Relaxed structures from a DFT study of S on Ti's site in free-standing monolayer TiS3

They can include metastable forms and reference structures, such as a clean host or a free molecule. Learned potentials proposed many of the starting structures, and made any amorphous part.

A slab (S145Ti47, charge +1, net moment 1 μB), relaxed in HSE06:
192
Lattice="20.373 0 0 0 20.0266 0 0 0 22" pbc="T T F"
S 3.422 1.474 8.031
S 6.796 1.489 8.042
S 10.192 1.494 8.037
S 20.341 1.491 8.037
S 3.414 3.502 8.039
S 6.793 3.514 8.044
S 10.195 3.52 8.038
S 0.009 16.449 8.021
S 6.798 16.488 8.044
S 10.198 16.488 8.04
S 6.779 18.512 8.034
S 10.197 18.512 8.025
S 13.584 1.489 8.066
S 16.949 1.491 8.065
S 0.015 3.512 8.088
S 13.596 3.514 8.055
S 16.978 3.518 8.052
S 3.374 6.477 8.096
S 6.78 6.491 8.063
S 10.184 6.496 8.06
S 13.585 6.495 8.068
S 16.984 6.49 8.096
S 20.364 6.496 8.097
S 3.381 8.501 8.073
S 6.78 8.514 8.067
S 10.183 8.519 8.062
S 13.585 8.519 8.068
S 16.984 8.513 8.078
S 20.369 8.519 8.091
S 0.002 11.479 8.06
S 3.405 11.475 8.065
S 6.797 11.486 8.062
S 10.192 11.49 8.062
S 13.584 11.492 8.068
S 16.971 11.492 8.061
S 0.001 13.501 8.075
S 3.394 13.499 8.059
S 6.79 13.509 8.059
S 10.189 13.513 8.058
S 13.589 13.516 8.064
S 16.983 13.516 8.076
S 3.413 16.482 8.055
S 13.596 16.494 8.065
S 16.982 16.516 8.067
S -0.002 18.469 8.113
S 3.362 18.505 8.071
S 13.618 18.518 8.054
S 17.035 18.539 8.142
Ti 1.754 2.461 9.499
Ti 5.118 2.496 9.54
Ti 8.499 2.504 9.52
Ti 11.878 2.505 9.531
Ti 18.627 2.529 9.524
Ti 8.486 7.505 9.545
Ti 11.88 7.508 9.548
Ti 1.705 12.487 9.549
Ti 5.099 12.496 9.547
Ti 8.493 12.503 9.544
Ti 11.886 12.506 9.547
Ti 5.099 17.499 9.534
Ti 8.496 17.504 9.515
Ti 11.889 17.507 9.525
Ti 15.257 2.511 9.563
Ti 1.692 7.511 9.575
Ti 5.092 7.499 9.556
Ti 15.272 7.509 9.56
Ti 18.671 7.517 9.577
Ti 15.279 12.505 9.555
Ti 18.673 12.488 9.552
Ti 1.689 17.433 9.56
Ti 18.723 17.407 9.602
Ti 15.286 17.504 9.566
S 1.693 0.031 10.418
S 5.084 4.991 10.444
S 8.485 5 10.431
S 11.882 5.002 10.436
S 8.488 10 10.446
S 11.884 10.003 10.448
S 1.717 14.974 10.438
S 5.1 15.004 10.438
S 8.494 15.007 10.43
S 11.89 15.009 10.437
S 18.671 14.976 10.448
S 5.092 20.017 10.418
S 8.499 20.019 10.39
S 11.876 20.021 10.405
S 15.29 0 10.456
S 18.679 0.03 10.473
S 1.654 4.958 10.498
S 15.278 5.004 10.453
S 18.697 4.981 10.497
S 1.698 9.997 10.461
S 5.092 9.995 10.451
S 15.28 10.005 10.455
S 18.673 10 10.462
S 15.285 15.012 10.453
S 0.039 2.478 11.262
S 3.406 2.49 11.303
S 6.803 2.494 11.287
S 10.185 2.499 11.286
S 13.572 2.501 11.307
S 16.973 2.517 11.324
S 3.391 7.488 11.32
S 6.789 7.494 11.308
S 10.183 7.499 11.305
S 13.576 7.501 11.313
S 16.971 7.5 11.324
S 20.371 7.526 11.346
S 0.004 12.494 11.309
S 3.402 12.497 11.309
S 6.795 12.503 11.304
S 10.188 12.506 11.304
S 13.582 12.508 11.31
S 16.979 12.503 11.314
S 0.023 17.41 11.3
S 3.407 17.514 11.304
S 6.803 17.514 11.28
S 10.187 17.514 11.278
S 13.571 17.518 11.298
S 16.98 17.508 11.333
S 20.233 0.423 11.808
Ti 6.83 20.014 12.147
Ti 13.531 0.006 12.18
Ti 3.405 5 12.214
Ti 6.798 4.994 12.195
Ti 10.182 4.998 12.192
Ti 13.566 5.002 12.204
Ti 16.957 5.012 12.226
Ti 0 10.026 12.226
Ti 3.4 10.009 12.214
Ti 6.794 10.003 12.206
Ti 10.186 10.005 12.204
Ti 13.578 10.008 12.21
Ti 16.972 10.017 12.218
Ti 0.007 14.991 12.198
Ti 3.405 15 12.202
Ti 6.799 15.007 12.191
Ti 10.191 15.011 12.191
Ti 13.584 15.012 12.203
Ti 16.982 15.013 12.22
Ti 3.462 20.014 12.22
Ti 10.18 20.022 12.16
Ti 20.363 5.143 12.289
Ti 16.864 20.003 12.319
S 18.663 1.002 13.554
S 8.491 19.003 13.644
S 5.177 0.997 13.687
S 8.499 0.999 13.655
S 11.86 1.006 13.671
S 1.664 4.02 13.707
S 5.081 3.981 13.689
S 8.483 3.982 13.681
S 11.876 3.987 13.686
S 15.272 3.98 13.683
S 18.686 4.046 13.743
S 5.114 6.005 13.687
S 8.49 6.006 13.678
S 11.87 6.011 13.682
S 15.252 6.004 13.71
S 18.621 6.072 13.733
S 1.698 9.011 13.707
S 5.094 8.993 13.696
S 8.489 8.992 13.691
S 11.882 8.995 13.694
S 15.277 8.993 13.692
S 18.675 9.028 13.721
S 1.705 11.034 13.699
S 5.1 11.017 13.694
S 8.489 11.016 13.689
S 11.879 11.019 13.69
S 15.272 11.017 13.706
S 18.67 11.05 13.689
S 1.716 14.005 13.705
S 5.11 13.999 13.685
S 8.496 14 13.676
S 11.881 14.002 13.682
S 15.272 13.993 13.684
S 18.672 14.03 13.722
S 1.696 16.028 13.659
S 5.097 16.022 13.677
S 8.493 16.024 13.677
S 11.888 16.026 13.683
S 15.292 16.016 13.707
S 18.703 16.057 13.656
S 5.185 19.008 13.693
S 11.824 19.009 13.652
S 15.093 18.988 13.693
S 15.22 0.98 13.777
S 1.749 6.042 13.751
S 1.975 0.963 13.866
S 2.046 19.031 13.931
S 18.317 19.102 13.979
